Compound & Space group & Method & net magnetic moment μ [μB per atom] \\
\hline
Cs$_{3}$Mo$_{2}$I$_{9}$ & P-3m1 & r2SCAN+rVV10 & 0.0 \\
ThSiO4 & I41/amd & r2SCAN+rVV10 & 0.0 \\
Ba$_{3}$FeTa$_{2}$O$_{9}$ & P-3m1 & r2SCAN+U & 0.0 \\
CsRb$_{2}$YBr$_{6}$ & C2/c & r2SCAN+rVV10 & 0.0 \\
tellurium dioxide (TeO$_{2}$) & Pmc2$_{1}$ & HSE06 hybrid DFT & 0.0 \\
Ba$_{2}$Mo$_{2}$O$_{7}$Br$_{2}$ & C2/m & HSE06 hybrid DFT & 0.0 \\
Cu$_{2}$AlTe$_{2}$I & I-4m2 & r2SCANh & 0.0 \\
Bi2PoO2 & I4/mmm & r2SCAN+rVV10 & 0.0 \\